How well do first-principles methods describe PbTiO3 (P4mm)?

Lattice thermal conductivity at 300 K. Calculations give 4.18 W/(m K) with Boltzmann equation in PET-OMat, on a structure that the potential relaxed and DFT didn't, by the Boltzmann equation in a learned potential. Experiment gives 2 W/(m K) (thermal conductivity, single crystal).